Simulation summary

## ZnRh8Y3 in R3m, rhombohedral
DFT-r2SCAN results
zz component of the Zn electric-field-gradient tensor in its principal axis system: -1.30 ×10²¹ V/m²
η of the EFG at Zn: 0.00
size of the Zn NMR quadrupolar coupling CQ: 3.82 MHz
highest pure quadrupole resonance frequency of zinc: 1.15 MHz